- PbSn(BO3)2 [R-3], face: (0 0 1): r²SCAN surface energy of the most stable (001) termination 0.46 J/m²
- WC-type HfS [P-6m2], face: (0 0 1): r²SCAN+rVV10 surface energy of the most stable (001) termination 1.61 J/m², Φ_(001) (most stable termination) 5.75 eV
- chalcopyrite silver aluminum selenide [I-42d]: r²SCAN+rVV10 surface energy of the most stable (001) termination 0.67 J/m²
- SrCu2GeS4 [I-42m]: r²SCAN surface energy of the most stable (001) termination 0.311 J/m²